Simulation summary

LaIn2N3 (No. 164)
functional: r²SCAN
calculated bandgap: 0.75 eV

PbFe2SnO6 (No. 225)
functional: PBE+U
calculated bandgap: 0.00 eV